DFT results

With r2SCAN, we obtain for Ag5BiS4 (space group Pmmn) an electron effective mass along [010] of 0.17 m₀, a conduction-band effective mass along c of 0.24 m₀ and an electron effective mass along a of 0.63 m₀.

Calculations on Ni6Mg6Ca (space group Immm) with r2SCAN yield a Re(ε) at 633 nm of -8.1 and an absorptive part ε2 of the complex permittivity for 633 nm light of 14.

Calculations on Cs2CdGe (space group Cmcm) with r2SCAN yield an E_form of -0.21 eV per atom.

Calculations on IrZnSr2O6 (space group I4/m) with r2SCAN yield a mean combined spin moment of each Ir atom and the polarization it induces of 2.84 μB.

Calculations on La2IrAl3 (space group P63/mmc) with r2SCAN yield a d ln μ/d ln V of the magnetic moment μ of -10.4 and a K of 77.0 GPa.

Calculations on PuMgF6 (space group C2/m) with r2SCAN+U yield a distance to the convex hull of 59 meV per atom and a ρ of 4.74 g cm⁻³.

Calculations on HfVCAs (space group P63mc) with r2SCAN yield a Re(ε) at 633 nm of 2.5 and an absorptive part ε2 of the complex permittivity for 633 nm light of 17.

With r2SCAN, we obtain for La4Rh7P6 (space group Im-3m) a magnetisation μ0M of 0.016 T and a Fermi-level spin polarization of 12 %.

Calculations on RuNi4Co (space group C2/m) with r2SCAN yield an E_form of 0.06 eV per atom.

With r2SCAN+U shifted to the HSE06 gap, we obtain for FeVO4 (iron vanadate) (space group I-4) a photon energy hν at the 1 per micron onset of direct absorption of 3.91 eV, a calculated energy difference ΔE (absorption onset minus band gap) of 0.00 eV, a photon energy hν at the 10 per micron onset of direct absorption of 3.99 eV, a direct absorption coefficient at 589 nm of 0.00 per μm and a limiting efficiency of a 0.5-micrometre-thick solar cell based on the direct absorption spectrum of 0.1 %.

Calculations on Zn2Ti8C3N3 (space group P-3m1) with r2SCAN yield a R(450 nm) of 48 %, a R(550 nm) of 50 %, a R(633 nm) of 51 % and a R(650 nm) of 51 %.

With r2SCAN, we obtain for MgC2 (magnesium acetylide) (space group P42/mnm) a mean Mg Bader volume of 5.7 Å^3 and a mean C Bader volume of 16.3 Å^3.

Calculations on IrSr2N (space group P4/mmm) with r2SCAN+rVV10 yield a modulus of elasticity in shear of 31.6 GPa, an E of 82.1 GPa, a transverse contraction ratio of 0.30, a ρ of 5.88 g cm⁻³, a K of 58.5 GPa and a universal anisotropy index (5G_V/GR + KV/KR − 6) of 6.6.

Calculations on Cu4HfSi2 (space group P42/mnm) with r2SCAN yield a N_5d(EF) of Hf in states/(eV·Hf atom) of 0.89, a N_3d(EF) of Cu in states/(eV·Cu atom) of 0.11 and a N_3p(EF) of Si in states/(eV·Si atom) of 0.27.

With r2SCAN+rVV10, we obtain for TiCrBa2Se6 (space group P-3m1) an E_form of -1.56 eV per atom.

Calculations on AmCuBa2O6 (space group I4/mmm) with r2SCAN yield a VB1–VB2 splitting in the spin channel of the VBM of 0.03 eV.

Calculations on AmTlS2 (space group R-3m) with r2SCAN+rVV10 yield an interband part of Im ε(ω) at a photon energy of 3 eV of 3.8 and an interband part of Im ε(ω) at a photon energy of 5 eV of 10.

Calculations on C13H7Cl2FO2 (space group P21) with r2SCAN+rVV10 yield a bandgap pressure coefficient αP of -159 meV/GPa, a calculated derivative of the band gap with respect to ln V of 1.82 eV, a calculated direct-gap volume deformation potential aV of 1.81 eV and a K of 11.4 GPa.

With r2SCAN, we obtain for Mg2CdIO6 (space group R3) a net spin moment of 0.00 μB per atom.

With r2SCAN, we obtain for Hf2ScB6 (space group P6/mmm) an occupation n_3d per Sc atom of 1.9, an EF-referenced center of mass of the occupied Sc 3d partial DOS of -2.78 eV, an occupation n_5d per Hf atom of 3.0, an EF-referenced center of mass of the occupied Hf 5d partial DOS of -3.48 eV, an occupation n_2p per B atom of 2.5 and an EF-referenced center of mass of the occupied B 2p partial DOS of -4.29 eV.

With r2SCAN+rVV10, we obtain for CuCaRb2Cl5 (space group Cmc21) a Bader partial charge averaged over Rb sites of 0.86 e, a Bader partial charge averaged over Ca sites of 1.59 e, a Bader partial charge averaged over Cu sites of 0.61 e and a Bader partial charge averaged over Cl sites of -0.78 e.

With r2SCAN, we obtain for HfNiPtZn (space group I-4m2) a shortest Hf–Ni bond length of 2.73 Å, a shortest Hf–Pt bond length of 2.73 Å and a shortest Ni–Zn bond length of 2.73 Å.

Calculations on Th6Si2PTe3 (space group C2/m) with r2SCAN+rVV10 yield a bare conduction-electron plasma energy Ep of 3.07 eV, a smallest principal value of unscreened ħω_p of 1.83 eV, an energy of the lowest-lying plasmon of 15.35 eV, a solar absorptivity of the opaque material of 54 %, a luminous transmittance of a 10 nm thick film of 51 % and a width of the photon-energy range with hyperbolic dispersion of 0.53 eV.

With r2SCAN, we obtain for Ag6Mg2Sc (space group C2/c) a N_3d(EF) of Sc in states/(eV·Sc atom) of 1.06 and a N_4d(EF) of Ag in states/(eV·Ag atom) of 0.044.

With r2SCAN, we obtain for Zr9O2N4 (space group P-3c1) a bare conduction-electron plasma energy Ep of 2.72 eV, a smallest principal value of unscreened ħω_p of 2.51 eV, an energy of the lowest-lying plasmon of 13.90 eV, a solar absorptivity of the opaque material of 49 %, a luminous transmittance of a 10 nm thick film of 33 % and a width of the photon-energy range with hyperbolic dispersion of 0.00 eV.

Calculations on K3VO8C (space group Cm) with r2SCAN yield an occupation n_3p per K atom of 6.0, a mean energy of the filled potassium 3p states measured from the valence band edge of -12.14 eV, an occupation n_3d per V atom of 2.9, a mean energy of the filled vanadium 3d states measured from the valence band edge of -3.52 eV, an occupation n_2p per C atom of 1.4 and a mean energy of the filled carbon 2p states measured from the valence band edge of -6.36 eV.

With r2SCAN+rVV10, we obtain for Cs2KCmCl6 (space group Fm-3m) an E_form of -2.47 eV per atom.

Calculations on Rb2SiF6 (rubidium hexafluorosilicate) (space group P63mc) with r2SCAN yield an in-plane (ab) hole effective mass of 36 m₀.

With r2SCAN, we obtain for Au2Ag5Pd5 (space group C2/m) a bulk elastic modulus of 143 GPa.

With r2SCAN, we obtain for 6H-IrSrO3 (space group C2/c) an occupation n_5d per Ir atom of 6.7, an EF-referenced center of mass of the occupied Ir 5d partial DOS of -3.69 eV, an occupation n_2p per O atom of 5.0 and an EF-referenced center of mass of the occupied O 2p partial DOS of -4.35 eV.

Calculations on Bi4La8SbTe3 (space group R-3m) with r2SCAN+rVV10 yield an occupation n_5d per La atom of 2.0, an occupation n_4f per La atom of 0.2, an EF-referenced center of mass of the occupied La 4f partial DOS of -1.89 eV, an occupation n_6s per Bi atom of 1.6, an EF-referenced center of mass of the occupied Bi 6s partial DOS of -10.83 eV and an occupation n_6p per Bi atom of 3.7.

Calculations on Al3Ni6Fe (space group P21/m) with r2SCAN yield an average volume per atom of 11.4 Å³ per atom.